Si substituting for Mo at the coincidence interface of tetragonal MoSi2(110) with Si-terminated 3C-SiC(111), most stable site, one antisite atom per 0.71 nm², matched at 4:9 surface cells, rotated by 0.1°, SiC strained by -2% and -2.3%; r2SCAN (remark: an idealized interface, with no sites tried inside the SiC); nearest-neighbour Si-Si distance of the antisite atom: 2.44 Å; closest Si-Mo contact of the antisite atom: 2.84 Å; QTAIM charge of the Si antisite atom: -0.26 e; volume of the Voronoi cell centered on the antisite Si atom: 15.4 Å^3
AuAl2 (space group Fm-3m), randomly placed Al vacancies, 5.8 per 100 lattice sites, or 9% of the Al sites; PBEsol; electronic density of states at the Fermi energy, N(EF): 0.33 states/(eV atom)
monoclinic P21/c ZrO₂ with 9.38% cation-site Mg doping and 4.69% of O sites vacant for charge compensation, stress-free, one quasi-random Zr29Mg3O61 cell; HSE06 (remark: not checked against measurements); ⟨ε∞⟩: 4.30
rearranged form of fluorinated rutile TiO2(110), with terminal F and bridging F, after replacing 1.7 O per nm² by 2 F each, reaction O(surface) + F2(g) → 2 F(surface) + 1/2 O2(g), 1.15 nm² cell; RPBE//r²SCAN+rVV10 (remark: not checked against measurements; a rebuilt layer, which a real surface needn't reach; sensitive to the slab's thickness); mean energy of reaction for building up this coverage from zero: -3.92 eV
amorphous Al₂O₃ with 7.2 OH/nm², tricarbonyl(cycloheptatriene)molybdenum adsorbed on a full inhibitor layer of aniline (bound by aniline + OH* → C6H6N* + H2O; 4.5 per nm²), less one molecule per cell,, 1.11 nm² cell; r²SCAN+rVV10 (remark: not checked against measurements; one patch of a glass that a learned potential made; the slab has a lower form); E_ads of the molecule (negative = bound): -0.72 eV
an extra Mg atom in amorphous Al3O3N, charge +2, mean over cells; r2SCAN (remark: not checked against measurements; a learned potential made the glass; a lower path may be missing); effective migration barrier over 10 Å, measured from the lowest site: 2.61 eV
formation of neutral [PbF(OH)(H₂O)₂] and H⁺ from the [PbF(H₂O)₃]⁺ cation in water; ωB97M-V/SMD//B3LYP-D4 with 12 explicit outer waters (remark: this method missed its lab check; the method's mean absolute error on like measurements is 1.6 log units); ionisation constant pKa at 25 °C: 5.9; ΔrG° at 25 °C: 33.5 kJ/mol
single Re atom on freestanding h-BN monolayer with a 21.8° tilt grain boundary of pentagon-heptagon (5-7) pairs containing B-B bonds, where it lands from above, in a periodic sheet of 96 atoms; HSE06+rVV10 on r²SCAN+rVV10 geometries (remark: the cell has a second, opposite boundary); E_HOMO − E_vac (atom side): -4.76 eV; LUMO energy relative to the vacuum level on the atom's side: -2.35 eV
β-Si3N4(0001) with 6.0 Cl and 6.0 NH per nm², band of the N-H stretch of weakly hydrogen-bonded NH bonded to two Si (9 modes per cell), 1.5 nm² cell; PBEsol (remark: not checked against measurements); IIR per cell (E ⊥ surface): 99 km/mol
Nb (space group Im-3m), interstitial Ru; optB86b-vdW on r²SCAN geometries (remark: not checked against measurements); solution energy of Ru relative to bulk Ru: 2.65 eV
ordered Hf₀.₅Zr₀.₅O₂ (space group Pc, no. 7), Cu_Hf center, net spin 4 μB at charge +1 and 3 μB at charge 0; HSE06 (remark: one charge is never the lowest (negative U); the same atoms are lower as another defect; the spin is unsure; such energies were too low in their lab check); vertical emission energy for radiative electron capture at charge state +1: 4.18 eV
SiO₂-on-silicon system with (110) substrate orientation, Si atom (bonded to 4 Si at 2.35 to 2.44 Å; 1.4 Å from the defect's centre; 0.8 Å into the Si from the interface) at an O vacancy (charge 0; 0.2 Å into the amorphous SiO2 from the interface) in a stack; HSE06 ΔSCF (remark: atoms' shifts narrowly missed their lab check; one small model of the interface; the frozen core made Si's shifts 12% too large in test molecules); Si 2p binding energy minus its mean over interior atoms of the silicon without the defect: 0.08 eV
Ag (space group Fm3̄m, no. 225), Ag vacancy at the unstable stacking fault for 1/6[112̄](111) slip; RPBE on r²SCAN geometries (remark: not checked against measurements); E_seg at the site nearest the fault plane, negative for binding: -0.023 eV
MoO₃(a) → MoO₂(a) + O(a) on the Mo(321) facet; rev-vdW-DF2 (remark: this method puts whole depositions too far uphill); ΔE of reaction with adsorbates at infinite separation: -0.92 eV
YF₃(010) slab, reaction Y* + 3 F* + Al(CH3)3(g) → Y vacancy + YF2(CH3)(g) + AlF(CH3)2(g) at a top Y atom (originally bonded to 8 F), 1.66 nm² cell; rev-vdW-DF2//r²SCAN+rVV10 (remark: r2SCAN+rVV10 missed its lab check on which materials etch); net reaction energy per atom removed: 6.17 eV
amorphous In-Ga-Zn-O (In:Ga:Zn = 2:1:1), Ga atom (neighbours O at 1.83, 1.87, 1.88 and 1.92 Å; nearest metal Ga at 2.73 Å; 2.25 Å from the defect) at an O vacancy (charge +2; the missing O was bonded to 2 Ga and 1 Zn; nearest metals Zn at 2.0 Å, Ga at 2.2 Å, Ga at 2.3 Å, Ga at 2.5 Å and Ga at 3.3 Å); LAK ΔSCF on r²SCAN geometries (remark: not checked against measurements; a learned potential made the glass; without the cell's charged background, about 0.2 eV higher per unit of positive charge); Ga 2p XPS binding energy shift vs. the mean over Ga atoms in the defect-free film: 0.96 eV
InF₃(011̄2) slab, reaction In* + 3 F* + TMEDA(g) → In vacancy + InF3(TMEDA)(g) (TMEDA = tetramethylethylenediamine) at a top In atom (originally bonded to 6 F), 1.17 nm² cell; RPBE//r²SCAN+rVV10 (remark: not checked against measurements); net reaction energy per atom removed: 1.84 eV
initially bare Pt(111), after adsorbing 5.0 Br per nm², 0.80 nm² cell; r²SCAN+rVV10 (remark: r2SCAN+rVV10's magnetism here may be an artefact); pre-modification mean Bader charge of surface Pt that becomes bonded to 1 added Br: -0.05 e; average Bader charge on surface Pt atoms with 1 added Br, after surface modification: 0.05 e; dbb(Pt–Pt), mean over intact back bonds, before modification, surface Pt bonded to 1 added Br: 2.782 Å; mean interatomic distance along intact Pt–Pt back bonds in the modified surface, for surface Pt binding 1 added Br: 2.788 Å
TiC (space group Fm-3m), Ru on C's site, rich limits set by the pure elements or spontaneous vacancies, ignoring other compounds; optB86b-vdW on r²SCAN geometries (remark: not checked against measurements); dissolution energy of Ru from bulk Ru (Ti-rich): 5.12 eV; dissolution energy of Ru from bulk Ru (C-rich): 5.98 eV
Ta3B2 (space group P4/mbm), r2SCAN structure; PBEsol + Boltzmann transport with a constant mean free path (remark: the same calculation in r2SCAN missed its lab check); initial slope dρ_H/dB of the ordinary Hall resistivity for B ∥ a at 295 K (negative if electron-like): 2.92 ×10⁻¹⁰ m³/C; low-field ordinary Hall coeff. (295 K, B ∥ c, n-type negative): 2.04 ×10⁻¹⁰ m³/C; ordinary RH at 295 K (low-field limit, directional average, negative if electron-like): 2.63 ×10⁻¹⁰ m³/C
non-crystalline SiO₂ carrying 4.1 Si-CH₃ terminations per nm² of surface, C atom (in C11H20O2; bonded to 3 H and C; one of 6 alike) of reacted 2,2,6,6-tetramethyl-3,5-heptanedione (enol) (turned into C12H23O2 (with CH3 from the slab, on Si)), coverage 0.34 per nm²; r²SCAN on r²SCAN+rVV10 geometries (remark: one small patch, and a learned potential made the glass; other products may be lower); ground-state QTAIM charge of C: -0.01 e; C Bader charge (core-hole state, incl. hole charge): -1.09 e; change in adsorbate Bader electron population from the ground state to the core-hole state (overestimates electron transfer): 0.09; max–min spread in initial-state C 1s chemical shifts among like atoms: 0.55 eV
reaction Hf(N(CH3)2)2(NH2)* → Hf(N(CH3)2)2* + NH2* on Hf/N-terminated HfN(100); r²SCAN+rVV10//rev-vdW-DF2 (remark: this method puts whole depositions too far uphill; the program warned about an electronic state); ΔE of reaction with adsorbates at infinite separation: 0.33 eV
Si vacancy with added 2 H near the interface of Si3N4 on Si(001), 3.8 Å into the Si from interface 1; r2SCAN (remark: one site in one model; includes a wider rearrangement of the stack; not checked against measurements); EB (positive = exothermic binding) from 2 atomic H, same charge +2 on both sides of the reaction: 5.90 eV
isolated neutral Ti–Zn atom pair, lowest electronic state found; scalar-relativistic r²SCAN; relative energy E_rel of the second-lowest vs. the lowest electronic configuration found at 1.3 Å: 0.04 eV; relative energy E_rel of the second-lowest vs. the lowest electronic configuration found at 1.4 Å: 0.29 eV; relative energy E_rel of the second-lowest vs. the lowest electronic configuration found at 1.5 Å: 0.46 eV; relative energy E_rel of the second-lowest vs. the lowest electronic configuration found at 1.6 Å: 0.51 eV; relative energy E_rel of the second-lowest vs. the lowest electronic configuration found at 1.8 Å: 0.76 eV; relative energy E_rel of the second-lowest vs. the lowest electronic configuration found at 2 Å: 0.47 eV